Computed values

Within r²SCAN+SOC, n-type conduction in PtSr2TeO6 (C2/m) is found to have a peak thermoelectric power factor per relaxation time at 300 K of 14 ×10¹⁰ W/(m K² s), a peak thermoelectric power factor per relaxation time at 600 K of 33 ×10¹⁰ W/(m K² s) and a peak thermoelectric power factor per relaxation time at 900 K of 47 ×10¹⁰ W/(m K² s).
Within HSE06+SOC, holes in Pd3P2Se6S2 (P-3m1) is found to have a peak thermoelectric power factor per relaxation time at 300 K of 20 ×10¹⁰ W/(m K² s), a peak thermoelectric power factor per relaxation time at 600 K of 29 ×10¹⁰ W/(m K² s) and a peak thermoelectric power factor per relaxation time at 900 K of 32 ×10¹⁰ W/(m K² s).
N-type conduction in Zn2SiS4 (I-42m) was studied in HSE06+SOC, where its peak thermoelectric power factor per relaxation time at 300 K equals 10 ×10¹⁰ W/(m K² s), its peak thermoelectric power factor per relaxation time at 600 K equals 35 ×10¹⁰ W/(m K² s) and its peak thermoelectric power factor per relaxation time at 900 K equals 62 ×10¹⁰ W/(m K² s).
Within r²SCAN+SOC, hole transport in Ag2BaS2 (P-3m1) is found to have a (PF/τ)_max (300 K, abs(S) ≥ 100 μV/K) of 18 ×10¹⁰ W/(m K² s).
Hole transport in Y2Te4O11 (C2/c) was studied in HSE06+SOC, where its peak thermoelectric power factor per relaxation time at 300 K equals 8.4 ×10¹⁰ W/(m K² s), its peak thermoelectric power factor per relaxation time at 600 K equals 11 ×10¹⁰ W/(m K² s) and its peak thermoelectric power factor per relaxation time at 900 K equals 13 ×10¹⁰ W/(m K² s).
Within r²SCAN+SOC, n-type conduction in Cu2AgPS4 (Pmn2_1) is found to have a (PF/τ)_max (300 K, abs(S) ≥ 100 μV/K) of 12 ×10¹⁰ W/(m K² s).
Hole transport in GaLaTeO6 (P-31c) was studied in r²SCAN+SOC, where its peak thermoelectric power factor per relaxation time at 300 K equals 19 ×10¹⁰ W/(m K² s), its peak thermoelectric power factor per relaxation time at 600 K equals 21 ×10¹⁰ W/(m K² s) and its peak thermoelectric power factor per relaxation time at 900 K equals 20 ×10¹⁰ W/(m K² s).
Within HSE06+SOC, electrons in Hf3Ni4Sb4 (I-42m) is found to have a peak thermoelectric power factor per relaxation time at 300 K of 12 ×10¹⁰ W/(m K² s), a peak thermoelectric power factor per relaxation time at 600 K of 35 ×10¹⁰ W/(m K² s) and a peak thermoelectric power factor per relaxation time at 900 K of 66 ×10¹⁰ W/(m K² s).
Within r²SCAN+SOC, hole transport in BeAg2SiSe4 (I-4) is found to have a peak thermoelectric power factor per relaxation time at 300 K of 30 ×10¹⁰ W/(m K² s), a peak thermoelectric power factor per relaxation time at 600 K of 51 ×10¹⁰ W/(m K² s) and a peak thermoelectric power factor per relaxation time at 900 K of 58 ×10¹⁰ W/(m K² s).
N-type conduction in wurtzite beryllium sulphide was studied in HSE06+SOC, where its peak thermoelectric power factor per relaxation time at 300 K equals 25 ×10¹⁰ W/(m K² s), its peak thermoelectric power factor per relaxation time at 600 K equals 75 ×10¹⁰ W/(m K² s) and its peak thermoelectric power factor per relaxation time at 900 K equals 130 ×10¹⁰ W/(m K² s).
Within r²SCAN+SOC, hole transport in CuPt-type In0.5Ga0.5P is found to have a peak thermoelectric power factor per relaxation time at 300 K of 9.6 ×10¹⁰ W/(m K² s), a peak thermoelectric power factor per relaxation time at 600 K of 32 ×10¹⁰ W/(m K² s) and a peak thermoelectric power factor per relaxation time at 900 K of 61 ×10¹⁰ W/(m K² s).
N-type conduction in chromium dinitride (CrN2) (P-6m2) was studied in HSE06+SOC, where its peak thermoelectric power factor per relaxation time at 300 K equals 7.0 ×10¹⁰ W/(m K² s), its peak thermoelectric power factor per relaxation time at 600 K equals 21 ×10¹⁰ W/(m K² s) and its peak thermoelectric power factor per relaxation time at 900 K equals 43 ×10¹⁰ W/(m K² s).